DFT results

Compound & Symmetry & System & Functional & Remark & Result \\
\hline
Ba2TiFeO6 & Fm-3m & Mo substituting for Ti (Mo_Ti), 1 out of 4 & rVV10+U & - & electronic DOS in a window of about ±0.4 eV centered on the Fermi energy 0.321 states/eV per atom; degree of spin polarisation around E_F 32.99 %; net μ_spin per cell 18.07 μB; largest on-site spin moment 4.101 μB \\
Cu2SiSe3 & Imm2 & - & LDA & - & electronic DOS in a window of about ±0.4 eV centered on the Fermi energy 0.147 states/eV per atom \\
BaRuO3 & P63mc & F substituting for O, 16.7% F & r2SCAN+SOC & - & electronic DOS in a window of about ±0.4 eV centered on the Fermi energy 0.472 states/eV per atom \\
Ag3AsSe4 & P-43m & Ge substituting for As, 1 in 4 & r2SCAN+SOC & - & electronic DOS in a window of about ±0.4 eV centered on the Fermi energy 0.426 states/eV per atom \\
Mg3IrCu2 & P-3m1 & - & WC & - & electronic DOS in a window of about ±0.4 eV centered on the Fermi energy 0.318 states/eV per atom \\
Ta3W & P4/mmm & - & r2SCAN+D3(BJ)-ATM+SOC & - & electronic DOS in a window of about ±0.4 eV centered on the Fermi energy 1.060 states/eV per atom \\
TiMoGe4 & C2/m & - & GAM & - & electronic DOS in a window of about ±0.4 eV centered on the Fermi energy 0.375 states/eV per atom \\
Mg5Zn & R32 & - & HSE & doubtful & electronic DOS in a window of about ±0.4 eV centered on the Fermi energy 0.286 states/eV per atom \\
CoNb3S6 & P6_322 & Sn substituting for Nb (Sn_Nb) (site 1 of 2), 1 out of 12 & BEEF-vdW & doubtful: a missing or small moment may come from starting with too little spin, or none & electronic DOS in a window of about ±0.4 eV centered on the Fermi energy 0.554 states/eV per atom \\
Ti6PdSb & Pm-3 & Mg substituting for Ti (Mg_Ti), doped with 16.7% magnesium & GGA-PBEsol & - & electronic DOS in a window of about ±0.4 eV centered on the Fermi energy 1.113 states/eV per atom \\
Hg2NbF6 & P-31m & - & HSE12s & - & electronic DOS in a window of about ±0.4 eV centered on the Fermi energy 0.079 states/eV per atom \\
Zr2Pt3NiSi4 & P-4m2 & neutral Ni monovacancy (V_Ni), periodic cell with 40 atoms & r²SCAN & doubtful: the average over energy may be far from the value at the Fermi level itself, and can even change the other way & electronic DOS in a window of about ±0.4 eV centered on the Fermi energy 0.331 states/eV per atom \\